Calculated properties

We ran r²SCAN on Sc₂PSe (Pmmn) and found that its distance from P to its farthest first-shell neighbor is 2.684 Å.

We ran GGA-PBEsol on MnFe₃PtNi₃ (Imm2) and found that its volume is 11.5 Å^3/atom.